According to RPBE, a fluorine adatom on rhodium (110) (remark: the same calculation in r2SCAN+rVV10 missed its lab check on barriers) has an adatom migration barrier for hopping in the most favourable direction of 0.070 eV and an adatom migration barrier for hopping in the second most favourable direction of 0.195 eV.
According to HSE06 on r2SCAN geometries, an O atom (bonded to 1 In, 1 Ga and 1 Zn at 1.84 to 2.20 Å) in amorphous multicomponent oxide with In, Ga and Zn cations in a mole ratio of 2:3:1 (non-defective cell, melt-quench realization 6) (remark: such values missed their lab check; a learned potential made the glass) has an oxygen-17 quadrupolar coupling C_Q of 4.37 MHz.
At the r2SCAN molecular dynamics level, one impact of a neutral 25 eV Cl atom on Si(100)-(2×1), with one Cl on each dimer atom (incident along the normal, on a line that passes 1.91 Å from Si 1.2 Å below the top and 0.14 Å from Si 2.5 Å below the top, slab at 0 K, depths below the host's highest atom, negative above it) (remark: one trajectory, not a mean) shows a substrate kinetic energy E_k at 0.8 fs of 0.00 eV, a substrate kinetic energy E_k at 6.1 fs of 0.00 eV, a substrate kinetic energy E_k at 11.5 fs of 0.01 eV, a substrate kinetic energy E_k at 16.9 fs of 0.02 eV, a substrate kinetic energy E_k at 22.4 fs of 0.05 eV and a substrate kinetic energy E_k at 27.9 fs of 0.12 eV.
At the hybrid DFT (HSE06) level, an O vacancy with added 2 H near the interface of monoclinic HfO2(001) on amorphous SiO2 (5.9 Å into the monoclinic HfO2 from interface 1) (remark: one site in one model; its depth differs with its charge; this method missed its lab check) shows an isotropic 177Hf hyperfine splitting constant of the atom bearing the most spin density, in the +1 charge state of -52.4 MHz.
At the DD-r2SCAN level, C-site Cl (Cl_C) in zincblende SiC (net spin moment: 0 μB for charge +3, 1 μB for charge +2) shows an offset ΔQ of the potential energy curve minima for charge states +3 and +2 of 0.31 amu^½ Å and a largest atomic displacement between the +3 and +2 charge states of 0.02 Å.
At the r2SCAN on HSE06 geometries level, Fe on Al's site in wurtzite AlN (space group P63mc) (charge +1, spin 2, about C3v symmetry, nucleus: N with 3 Al at 1.90 to 1.94 Å and 1 Fe at 1.91 Å, 1.91 Å from the atom with the most spin, mean of 3 alike) shows a quadrupolar coupling constant C_Q for nitrogen-14 of 0.95 MHz and a Voronoi spin population of the atom of 0.171 electrons.
According to HSE06-D3(BJ)//r2SCAN+rVV10 with a CCSD(T) cluster correction, the etch step (*O)3Si(CH3) + HF(g) + HF(g) → (*O)2SiF(CH3) + *OH + HF(g) (HF breaking the Si-O back bond, with a second HF as the proton's relay) on α-cristobalite SiO2(101) with 4.9 Si-CH3 per nm² (A_cell = 1.63 nm²) (remark: r2SCAN+rVV10 missed its lab check on barriers; a better way to the gas may need less; a higher saddle may lie on the way; the saddle covers only a later part of the step) has an overall barrier height (greatest energy of any state above any preceding one, desorption steps included) of 1.42 eV.
At the ωB97M-V//ωB97X-D3(BJ) level, an intermediate minimum on the potential energy surface for the gas-phase ligand exchange WH(O)2Cl + BH3 → WH2(O)2 + BH2Cl (singlet, whose only reacting bonds are the old W-Cl and the new W-H, off the path) (remark: not checked against measurements) shows an enthalpy relative to the separated reactants at 298 K of -145.0 kJ/mol.
According to PBE0-D3(BJ)/SMD//B3LYP-D4, H3PO4-mediated Si–Ge bond hydrolysis in SiH3–GeH3 (SiGe cluster model) in water (adduct-free direct pathway, 1 M etchant, 3 added explicit waters) (remark: this method missed its lab check; in ωB97M-V/SMD it lies below a neighboring minimum, so is no barrier from that side) has a free energy at 25 °C of the second activated complex (2 hydrogen transfers) relative to the sum of the individual reactant free energies of 99.9 kJ/mol.
At the hybrid DFT (HSE06) level, Mg-site Bi (Bi_Mg) in tetragonal MgZnSe2 (magnesium zinc selenide) (space group P-4m2, #115) (alloy with an ordered atomic arrangement) (remark: spin-orbit coupling matters here, and is left out; a lower state may be missing; a charge may not be stable; the host's gap may be too narrow) shows a charge-state transition level (0/-) referenced to the VBM of 2.83 eV and a charge-state transition level (0/-) under the CBM of 0.11 eV.
According to PBEsol on r2SCAN+rVV10 geometries, a short-circuited TiN(111)/Al0.67Sc0.33N(0001)/TiN(111) capacitor with a wurtzite film and Ti-terminated electrodes (8 cation planes thick, ordered alloy with zigzag chains of the rarer cation, rock-salt TiN strained to fit the film, abrupt single-domain model, with Sc in place of all the outermost cations at its top interface, polarized away from the top interface) (remark: not checked against measurements; the electrode is strained by up to 5.6%; carriers spilled into the film in r2SCAN+rVV10, so barriers and fields reflect a pinned band edge, not the interface) has a top-contact Schottky barrier for electrons minus that of the stoichiometric contact of -1.15 eV.
At the PBEsol ΔSCF on r2SCAN+rVV10 geometries level, a Ga atom (in C2H6GaO; bonded to O and C, and to 2 O of the surface) of the adsorbed product of the step O-GaEt2* + H2O → O-GaEt(OH)* + C2H6 (earlier: GaEt3 binds at O-H and loses Et as C2H6) on amorphous InGaZnO4 with 6.9 OH groups/nm² (at a coverage of 0.86/nm²) (remark: its lab check passed, but had no case like this; one small patch, and a learned potential made the glass; the surface is metastable, as it has a lower form; the product may have lower forms) shows a ΔE_B(Ga 2p3/2) relative to the substrate line of 0.37 eV.
According to HSE06 on r2SCAN geometries, a Zn atom (bonded to 4 O; 3.41 Å from the defect) at an O vacancy with one H 2.6 Å away (charge +1; as H on metal; the missing O was bonded to 1 In and 3 Zn; the metals nearest to the vacant site are Zn at 2.4 Å, Zn at 2.6 Å, Zn at 2.7 Å, In at 2.9 Å and Zn at 3.1 Å) in amorphous In-Zn oxide (In:Zn = 1:5) (remark: such values missed their lab check; a learned potential made the glass; includes a lasting rearrangement of the glass; the sign means little, as η is near 1) has a C_Q (e²qQ/h) of ⁶⁷Zn of -16.9 MHz.
At the HSE06 on r2SCAN geometries level, a-SiO2 (low density) containing one interstitial Rh atom (defect charge -1, E_F at mid-gap, mean over cells (lowest-energy site in each)) (remark: not checked against measurements; the glass is a bond-switching model) shows a formation energy with μ_Rh set to the energy of an isolated Rh atom of 0.96 eV.
According to rev-vdW-DF2, the reaction Cu(hfac)(cod)(g) + 3/2 [AlI3]2(g) + 7/2 H2(g) → CuAl2(s) + Al(hfac)I2(g) + cod(g) + 7 HI(g) (cod: 1,5-cyclooctadiene, hfac: hexafluoroacetylacetonate) (remark: this method missed its lab check, putting depositions too far uphill) has a reaction energy (electronic) of 5.50 eV, a thermodynamic driving force as ΔG of reaction at 200 °C, each gas at 1 bar of 3.05 eV, a thermodynamic driving force as ΔG of reaction at 300 °C, each gas at 1 bar of 2.59 eV and a thermodynamic driving force as ΔG of reaction at 400 °C, each gas at 1 bar of 2.15 eV.
At the harmonic transition-state theory on RPBE//rev-vdW-DF2 level, the reaction HCOOH* → HCO* + OH* on Ir(211) precovered with 1.6 hfac per nm² (1.82 nm² cell, hfac: hexafluoroacetylacetonate) (remark: the barrier may be too high, as the path starts above the reactants' lowest state; any barrier to entering the layer is left out) shows a log10 of the unblocked reaction probability per gas-surface encounter at 300 °C (no blocking by the layer) of -10.1.